Calculated properties

HSE06 on r2SCAN+rVV10 geometries run on polar o-phase (Pca21) Hf0.5Zr0.5O2 (101) film with 8 layers of metal ions and vacuum on both sides, 1 H2O adsorbed per side and 1 H⁺ moved to the negative side from the positive side for every 37 Å², alternately stacked Hf and Zr planes, polar direction parallel to c (remark: not checked against measurements; the bare film is only metastable; sensitive to the arrangement of H) finished: IE shift vs. bare film (from bulk Ev, avg. of both faces) = -0.23 eV
r2SCAN+rVV10 run on a free-standing (-111) film of 5 cation layers cut from monoclinic (P21/c) HfO2, with 6 H2O taken up on each face per 44 Å² cell (remark: not checked against measurements; some molecules are loosely bound and turn easily; sensitive to the arrangement of H) finished: IE shift vs. bare film (from bulk Ev, avg. of both faces) = -1.73 eV
HSE06 on r2SCAN+rVV10 geometries run on polar o-phase (Pca21) ZrO2 (010) film with 6 layers of metal ions and vacuum on both sides, polar c axis, 2 NH substituting for O per face in a 27 Å² surface cell (remark: not checked against measurements; the bare film is only metastable; sensitive to the arrangement of H) finished: IE shift vs. bare film (from bulk Ev, avg. of both faces) = -1.53 eV